- Au4NiGa (Cmmm, No. 65): MACE-MPA-0 (machine-learned potential) bulk modulus 129 GPa
- MgZrZn (P4/nmm, No. 129): PBEsol bulk modulus 70 GPa